With r²SCAN+rVV10, we obtain for LaI3 (lanthanum iodide) (space group Cmcm) a ΔHf of -1.8 eV per atom. In experiments on it, the formation enthalpy is -668.9 kJ/mol, or -1.733 eV/atom (298 K). With DFT (r2SCAN), we obtain for La3BN4 (space group Pnma) a ΔHf of -1.5 eV per atom. With hybrid DFT (HSE06), we obtain for Bi2HfO4F2 (space group I4/mmm) a ΔHf of -2.4 eV per atom. Calculations on TiAl3-type Pd3In with DFT-PBE yield a ΔHf of -0.4 eV per atom. With DFT (r2SCAN), we obtain for NaLiBi2O6 (sodium lithium bismuth oxide) (space group R3) a ΔHf of -1.3 eV per atom. With r²SCAN+rVV10, we obtain for KVTe2 (space group P-3m1) a ΔHf of -0.8 eV per atom. Calculations on La2NiTiO6 (lanthanum nickel titanium oxide) (space group P21/m) with DFT-PBE yield a ΔHf of -2.8 eV per atom. With DFT (r2SCAN), we obtain for NiTiN (nickel titanium nitride) (space group P4/nmm) a ΔHf of -1.2 eV per atom. With DFT-PBE, we obtain for CaLa2SnO6 (calcium lanthanum tin oxide) (space group P21/c) a ΔHf of -2.8 eV per atom. With DFT (r2SCAN), we obtain for Ta6CN2 (space group P-3m1) a ΔHf of -0.8 eV per atom. Calculations on Sb2Te2Se (space group R-3m) with r²SCAN+D4 yield a ΔHf of -0.2 eV per atom. Calculations on Ba3Dy4O9 (barium dysprosium oxide) (space group R32) with hybrid DFT (HSE06) yield a ΔHf of -3.3 eV per atom.